r2SCAN predicts that hexagonal Al1 Nb3 O6 in P6_3/mcm, no. 193 has a net magnetization of 0.0 μ_B/atom.